crystal  symmetry  case  method  longest distance from Ge to its first shell of neighbours [Å]  strain normal to the (001) plane [%]
monoclinic GeSi3O8  C2, No. 5  under biaxial strain of -1.6% in the (001) plane  PBEsol  1.743  -0.202
GeSiO4  C2221  +1% biaxial strain in the (001) plane  PBEsol  1.745  -0.144